Formula & Functional & E$_{form}$ [eV/atom] & experiment \\
\hline
rock-salt boron phosphide & PET-MAD-S 1.6 (machine-learned potential) & 0.7 & BP (phase not stated): formation enthalpy = -27.6 kcal/mol (298 K, crystalline, fluorine bomb calorimetry) \\